Q: What does r2SCAN give for a W-on-Ga substitution in zinc-blende gallium arsenide [F-43m] (charge -1) (remark: such values missed their lab check, which had only other elements; one k-point can split like atoms by about 0.3 eV)?
A: The initial-state contribution to the Ga 2p XPS binding-energy shift from the pristine crystal, averaged over 11 atoms 4.0 Å from the defect centre is -0.33 eV.